The (20-3) surface of Y4Mg4ON2Se5BrF (space group P-1) was studied in r2SCAN, where its Ead (intact H2, r2SCAN) equals -0.13 eV.